monoclinic Pd$_{8}$Mn$_{2}$Y [C2/m, No. 12] / DFT-r2SCAN / volume: 16 A^3/atom
Na2Ba4Mo2O11 [Amm2] / DFT-r2SCAN / volume: 16 A^3/atom
monoclinic YSbS$_{3}$ [P2$_{1}$/m, No. 11] / r2SCAN+rVV10 / volume: 23 A^3/atom
HfIrZnAl [F-43m] / DFT-r2SCAN / volume: 16 A^3/atom
Y2PTe [P63/mmc] / r2SCAN+rVV10 / volume: 26 A^3/atom
K2InCl4F [P4/mmm] / r2SCAN+rVV10 / volume: 27 A^3/atom
La2YbPdPt2Sn3 [Amm2] / DFT-r2SCAN / volume: 23 A^3/atom
monoclinic CuLiF$_{3}$ [Cc, No. 9] / r2SCAN+U / volume: 10 A^3/atom
trigonal In$_{4}$Ag$_{3}$ [P-3, No. 147] / DFT-r2SCAN / volume: 22 A^3/atom
BaLaCuTeSe2 [Cmcm] / r2SCAN+rVV10 / volume: 30 A^3/atom
trigonal Mn$_{2}$CuO$_{6}$ [P-31m, No. 162] / r2SCAN+U+rVV10 / volume: 10 A^3/atom
USeF [P-6m2] / DFT-r2SCAN / volume: 20 A^3/atom